DFT (r2SCAN) run on PbPo (Fm-3m), neutral Po-on-Pb antisite, 32-atom cell, Po-rich (remark: doubtful) finished: formation energy = 0.5 eV
PET-OMAD-S (machine-learned potential) run on Ti3AlB4 (Pmmm), neutral vacancy on the B sublattice (8-fold site), vs. pure elements, 32 atoms/cell finished: formation energy = 2.8 eV
TM run on AuAg4In7 (Amm2), neutral B interstitial, vs. pure elements, 24 atoms/cell (remark: doubtful: it includes the strain energy of another functional's geometry) finished: formation energy = 1.7 eV
r2SCAN+SOC run on Mg8AuAl2 (Immm), neutral H interstitial, vs. pure elements, 44 atoms/cell (remark: doubtful: it includes the strain energy of another functional's geometry) finished: formation energy = 0.1 eV
DFT (r2SCAN) run on ordered InAs0.75Sb0.25 (P-4m2), neutral vacancy on the Sb sublattice, vs. pure elements, 32 atoms/cell (remark: doubtful) finished: formation energy = 2.4 eV
r2SCAN+rVV10 run on CrN2 (P-6m2), neutral N interstitial, 36-atom cell, N-rich finished: formation energy = 7.5 eV
DFT (PBEsol) run on RuAsP (P2/m), neutral antisite As on the Ru sublattice (next to 2 As and 4 P), vs. pure elements, 24 atoms/cell finished: formation energy = 4.4 eV
hybrid DFT (HSE06) run on PtAgCuAl3 (Pmm2), neutral antisite Pt on the Ag sublattice, vs. pure elements, 24 atoms/cell (remark: doubtful: it includes the strain energy of another functional's geometry) finished: formation energy = -1.1 eV
mBEEF run on ordered Sn0.5Ge0.5Se0.25Te0.75 (R3m), neutral vacancy on the Se sublattice, vs. pure elements, 32 atoms/cell (remark: doubtful: it includes the strain energy of another functional's geometry) finished: formation energy = 2.5 eV
optB88-vdW run on HfPd5Cu2 (C2/m), neutral antisite Pd on the Cu sublattice, vs. pure elements, 32 atoms/cell (remark: doubtful: it includes the strain energy of another functional's geometry) finished: formation energy = 0.5 eV
DFT (PBEsol) run on Sr4Pd5Zn3 (P-6m2), neutral vacancy on the Zn sublattice (site 1 of 2), vs. pure elements, 36 atoms/cell finished: formation energy = 1.0 eV
DFT (r2SCAN) run on Ba5LaO6 (C2/m), neutral Ba vacancy (site 3 of 3), 36-atom cell, from the pure elements finished: formation energy = 1.1 eV
SevenNet-0 (machine-learned potential) run on Cd5ZnS3Se3 (P3m1), neutral S-on-Se antisite (site 3 of 3), 36-atom cell, from the pure elements finished: formation energy = -0.1 eV
DFT (PBEsol) run on La2Rh2Au (Cmmm), neutral antisite Au on the Rh sublattice, vs. pure elements, 25 atoms/cell finished: formation energy = -0.2 eV
DFT (PBEsol) run on CdInGaSe2Te2 (C2), neutral vacancy on the Te sublattice, vs. pure elements, 35 atoms/cell finished: formation energy = 1.9 eV
DFT (r2SCAN) run on ordered Mg0.25Cd0.25Zn0.5O (I-4), neutral vacancy on the Zn sublattice (site 1 of 2), vs. pure elements, 32 atoms/cell finished: formation energy = 6.1 eV
DFT (PBEsol) run on Mo12PtAg2Al (P2/m), neutral Mo-on-Ag antisite (site 2 of 2), 32-atom cell, from the pure elements finished: formation energy = -1.2 eV
DFT (PBEsol) run on LaCuOTe (P4/nmm), neutral vacancy on the O sublattice, vs. pure elements, 32 atoms/cell finished: formation energy = 6.3 eV
r2SCAN+D3(BJ) run on LiYB4H16 (P-42m), neutral native H interstitial, vs. pure elements, 44 atoms/cell finished: formation energy = 2.3 eV
hybrid DFT (HSE06) run on BaAuAl2Ge (I4mm), neutral antisite Al on the Au sublattice, vs. pure elements, 25 atoms/cell (remark: doubtful: it includes the strain energy of another functional's geometry) finished: formation energy = 1.2 eV
DFT (r2SCAN) run on Ga4Al2N5P (Cm), neutral antisite P on the Ga sublattice (site 4 of 4), vs. pure elements, 36 atoms/cell finished: formation energy = 4.0 eV
BEEF-vdW run on Sc2TaRh9 (P4/mmm), neutral vacancy on the Rh sublattice (site 4 of 4), vs. pure elements, 48 atoms/cell (remark: doubtful: it includes the strain energy of another functional's geometry) finished: formation energy = 2.3 eV
DFT (PBEsol) run on ordered Si0.5Ge0.25Sn0.25 (P1), neutral Cu interstitial, vs. pure elements, 32 atoms/cell finished: formation energy = 0.9 eV
PET-MAD-S 1.6+D3(BJ) (machine-learned potential) run on Cd6HgS5Se2 (R3m), neutral vacancy on the S sublattice (site 2 of 5), vs. pure elements, 42 atoms/cell finished: formation energy = 3.2 eV